r²SCAN gives monoclinic Zn₂Bi₂O₇ in C2/m, #12 a cell volume per atom of 14.6 A^3/atom.
vdW-DF3-opt1 predicts that rhombohedral SnGeSeTe in R3m, #160 (remark: doubtful: the gap is so narrow that the bands may be inverted) has an orientationally averaged effective hole mass (harmonic average) of 0.253 m0.